First-principles data

crystal & case & functional & remark & result \\
\hline
clean TiN(100) surface & ordered monolayer of the alkyne C12H5F17 (R-C≡CH → RCC* + ½ H2, R = 1H,1H,2H,2H-perfluorodecyl), 3.2 molecules per nm², 2 per cell & BEEF-vdW on rev-vdW-DF2 geometries & this kind of calculation missed its lab check; such changes were mostly too negative & work function difference (coated minus uncoated) 2.40 eV \\
clean rutile TiO$_2$(110) & ordered monolayer of the phosphonic acid C10H6F17O3P (R-PO(OH)2 → RPO3H* + H*, R = 1H,1H,2H,2H-perfluorodecyl, H* on a surface anion), 3.49 molecules per nm², 2 per cell & optB88-vdW on rev-vdW-DF2 geometries & this kind of calculation missed its lab check; sensitive to the slab's thickness; such changes were mostly too negative & coating-induced vacuum level shift without band bending 0.80 eV \\